- TaV2Ru [F-43m]: PET-OMat-S (machine-learned potential) (remark: without LO-TO splitting) ω_max(Γ) 268 1/cm
- La2Pd2PBiO2 [P4mm], at a pressure of 5 GPa: DFT (PBEsol) lowest optical-branch frequency at the BZ center (negative for an imaginary mode) 54.31 1/cm
- ordered Sn0.125Ge0.125Si0.75 [Pm]: DFT (PBEsol) volume per atom 21.9 Å^3/atom
- TiNb6In [Pm-3]: SevenNet-0 (machine-learned potential) B_0 157 GPa
- tetragonal scheelite BiVO4: HSE06 hybrid DFT calculated energy band gap 3.29 eV
- CdAl4P4Te [R3m]: BEEF-vdW heat of formation -0.51 eV/atom
- ordered Ge0.5Si0.5O2 [C2221]: HSE06 hybrid DFT (remark: doubtful: it includes the strain energy of another functional's geometry) heat of formation -2.34 eV/atom
- ordered AlP0.25As0.25Sb0.5 [R3m]: HSE06 hybrid DFT calculated smallest valence-to-conduction band gap at the same k-point 1.212 eV
- Sc2TaNbO8 [P-1]: WC (remark: doubtful: it includes the strain energy of another functional's geometry) heat of formation -3.19 eV/atom
- ordered Sc0.5Ga0.25Al0.25N [P4mm]: DFT (PBEsol) heat of formation -1.35 eV/atom
- KYO2 [P63/mmc]: DFT (PBEsol) lowest optical-branch frequency at the BZ center (negative for an imaginary mode) 53.84 1/cm, mean electronic dielectric constant ε_∞ 3.632, polarization-averaged long-wavelength refractive index 1.906, birefringence n_∥ − n_⊥ relative to the optic axis -0.147
- Ag2In [Fd-3m]: PBEsol+SOC density of states N(E) averaged over approximately E_F ± 0.2 eV 0.351 states/eV per atom
- TiVC2 [R3m]: r2SCAN meta-GGA (remark: without LO-TO splitting) ω_max(Γ) 706 1/cm
- SrZn2GaSi [I4mm]: MS0 heat of formation -0.30 eV/atom
- SrV2PdSe8 [P-3]: vdW-DF-cx volume per atom 24.6 Å^3/atom
- TaNbAg [P4/nmm]: SG4 volume per atom 17.3 Å^3/atom